Simulation summary

trigonal BaCoIrO₆ (space group P312, no. 149)
functional: mBEEF
formation energy referenced to the P3̄1m phases of BaIr₂O₆ and BaCo₂O₆: -84.88 meV/atom